[r2SCAN+U] Na₃Ga₃VO₈ (sodium gallium vanadium oxide) (space group C2/m): electron DOS mass mde = 8.2 m_e, electron effective density of states (Nc) at 300 K = 5.8e+20 cm^-3, energy separation to the next conduction band of the same spin = 0.09 eV, effective hole mass = 18 m_e, hole DOS mass mdh = 13 m_e, effective density of states at the valence band edge at 300 K = 1.2e+21 cm^-3
[r2SCAN+U] TiMn₂NiLi₂O₈ (space group C2/m): electron DOS mass mde = 7.6 m_e, electron effective density of states (Nc) at 300 K = 5.3e+20 cm^-3, energy separation to the next conduction band of the same spin = 0.00 eV, effective hole mass = 2.6 m_e, hole DOS mass mdh = 5.7 m_e, effective density of states at the valence band edge at 300 K = 3.4e+20 cm^-3
[r2SCAN+U] VInBr₂F (space group P4/mmm): electron DOS mass mde = 0.25 m_e, electron effective density of states (Nc) at 300 K = 3.1e+18 cm^-3, energy separation to the next conduction band of the same spin = 1.12 eV, effective hole mass = 7.3 m_e, hole DOS mass mdh = 18 m_e, effective density of states at the valence band edge at 300 K = 1.9e+21 cm^-3
[DFT (r2SCAN)] Rb₂SnO₆H₆ (space group R3̄): electron DOS mass mde = 0.43 m_e, electron effective density of states (Nc) at 300 K = 7e+18 cm^-3, ΔE to next CB = 3.43 eV, effective hole mass = 10 m_e, hole DOS mass mdh = 21 m_e, effective density of states at the valence band edge at 300 K = 2.4e+21 cm^-3
[r2SCAN+rVV10] PbAs₂Se₄ (space group R3̄m): electron DOS mass mde = 0.22 m_e, electron effective density of states (Nc) at 300 K = 2.5e+18 cm^-3, ΔE to next CB = 0.69 eV, effective hole mass = 0.60 m_e, hole DOS mass mdh = 1.2 m_e, effective density of states at the valence band edge at 300 K = 3.3e+19 cm^-3
[DFT (r2SCAN)] CaGaSnH (space group P3m1): electron DOS mass mde = 0.69 m_e, electron effective density of states (Nc) at 300 K = 1.4e+19 cm^-3, ΔE to next CB = 0.64 eV, effective hole mass = 0.16 m_e, hole DOS mass mdh = 0.32 m_e, effective density of states at the valence band edge at 300 K = 4.5e+18 cm^-3
[r2SCAN+rVV10] KLi2OsBr8 (space group P-1): electron DOS mass mde = 9.3 m_e, electron effective density of states (Nc) at 300 K = 7.2e+20 cm^-3, energy separation to the next conduction band of the same spin = 0.00 eV, effective hole mass = 3.3 m_e, hole DOS mass mdh = 4.0 m_e, effective density of states at the valence band edge at 300 K = 2e+20 cm^-3
[DFT (r2SCAN)] Pm6CrSi2S14 (space group P1): electron DOS mass mde = 2.1 m_e, electron effective density of states (Nc) at 300 K = 7.5e+19 cm^-3, energy separation to the next conduction band of the same spin = 0.11 eV, effective hole mass = 11 m_e, hole DOS mass mdh = 7.7 m_e, effective density of states at the valence band edge at 300 K = 5.4e+20 cm^-3
[DFT (r2SCAN)] KLiPu₂O₄ (potassium lithium plutonium oxide) (space group Cmcm): electron DOS mass mde = 2.1 m_e, electron effective density of states (Nc) at 300 K = 7.7e+19 cm^-3, energy separation to the next conduction band of the same spin = 0.05 eV, effective hole mass = 16 m_e, hole DOS mass mdh = 21 m_e, effective density of states at the valence band edge at 300 K = 2.4e+21 cm^-3
[r2SCAN+rVV10] AgBCl₄ (space group P4̄2c): electron DOS mass mde = 0.46 m_e, electron effective density of states (Nc) at 300 K = 7.9e+18 cm^-3, ΔE to next CB = 1.44 eV, effective hole mass = 2.1 m_e, hole DOS mass mdh = 2.0 m_e, effective density of states at the valence band edge at 300 K = 7.3e+19 cm^-3
[r2SCAN+rVV10] CdCl₂ (cadmium chloride) (space group R3̄m): electron DOS mass mde = 0.38 m_e, electron effective density of states (Nc) at 300 K = 5.8e+18 cm^-3, ΔE to next CB = 2.52 eV, effective hole mass = 1.7 m_e, hole DOS mass mdh = 12 m_e, effective density of states at the valence band edge at 300 K = 1e+21 cm^-3
[DFT (r2SCAN)] Ag₃PtRh₃O₈ (silver platinum rhodium oxide) (space group C2/m): electron DOS mass mde = 1.8 m_e, electron effective density of states (Nc) at 300 K = 6.2e+19 cm^-3, ΔE to next CB = 0.55 eV, effective hole mass = 3.3 m_e, hole DOS mass mdh = 6.1 m_e, effective density of states at the valence band edge at 300 K = 3.7e+20 cm^-3
[r2SCAN+rVV10] C₅H₃BrO₂ (space group Pna2₁): electron DOS mass mde = 3.3 m_e, electron effective density of states (Nc) at 300 K = 1.5e+20 cm^-3, ΔE to next CB = 0.00 eV, effective hole mass = 7.6 m_e, hole DOS mass mdh = 8.8 m_e, effective density of states at the valence band edge at 300 K = 6.5e+20 cm^-3
[DFT (r2SCAN)] Gd₃MnAlS₇ (gadolinium manganese aluminum sulfide) (space group P6₃): electron DOS mass mde = 8.7 m_e, electron effective density of states (Nc) at 300 K = 6.5e+20 cm^-3, energy separation to the next conduction band of the same spin = 0.00 eV, effective hole mass = 4.9 m_e, hole DOS mass mdh = 5.7 m_e, effective density of states at the valence band edge at 300 K = 3.4e+20 cm^-3
[r2SCAN+U+rVV10] Cs₂MgVCl₆ (cesium magnesium vanadium chloride) (space group P3̄m1): electron DOS mass mde = 12 m_e, electron effective density of states (Nc) at 300 K = 1e+21 cm^-3, energy separation to the next conduction band of the same spin = 0.00 eV, effective hole mass = 39 m_e, hole DOS mass mdh = 21 m_e, effective density of states at the valence band edge at 300 K = 2.5e+21 cm^-3
[DFT (r2SCAN)] LaGd₃V₄O₁₆ (lanthanum gadolinium vanadium oxide) (space group C222): electron DOS mass mde = 0.92 m_e, electron effective density of states (Nc) at 300 K = 2.2e+19 cm^-3, energy separation to the next conduction band of the same spin = 0.32 eV, energy separation to the opposite-spin conduction band minimum = 0.03 eV, effective hole mass = 4.6 m_e, hole DOS mass mdh = 8.1 m_e